Simulation summary

Calculations on C7H5AtO2 (P21) with PET-MAD-S 1.6+D3(BJ) (machine-learned potential) yield a volume of 12.0 Å³ per atom.
Calculations on ZrTiS4 (P2/m) ((100)-plane biaxial strain: -3%) with LDA yield a volume of 18.2 Å³ per atom.